Simulation summary

the aqueous cleavage of the Si-O bond of Si(OH)3-OSn(OH)3 (a cluster model of a silicate of Sn) by F⁻, 3 further explicit waters, etchant at 1 mol/L, an alternative to the lowest path found, associative path by PBE0-D3(BJ)/SMD//B3LYP-D4 (remark: this method missed its lab check; the metal has fewer neighbors than in many solids, so may react far more easily than its film; the metal may hold too few waters; forms with a further bridge, which can be much lower, were left out) -> Gibbs free energy of activation ΔG‡ at 25 °C for the greatest climb from the reactants or any previously reached minimum 77.1 kJ/mol
β-Si3N4 (space group P63/m), Ga_Si, charge state -1, free-carrier scattering neglected, defect concentration 1 × 10²⁰ cm⁻³ by HSE06 (partly with r2SCAN force constants) + T-matrix and Boltzmann transport (remark: the same calculation in r2SCAN missed its lab check on dopants that give free carriers; the defect's scattering is probably a little low; this method makes the pure crystal's conductivity far too high) -> average phonon-defect scattering rate at 2 THz due to force-constant changes only 0.17 ns⁻¹, average phonon-defect scattering rate at 3 THz due to force-constant changes only 2.4 ns⁻¹, average phonon-defect scattering rate at 4 THz due to force-constant changes only 3.8 ns⁻¹, average phonon-defect scattering rate at 6 THz due to force-constant changes only 28 ns⁻¹, average phonon-defect scattering rate at 8 THz due to force-constant changes only 87 ns⁻¹, average phonon-defect scattering rate at 12 THz due to force-constant changes only 85 ns⁻¹